r²SCAN+D3(BJ) gives Ti5Al in Cmmm a calculated band gap of 0.00 eV.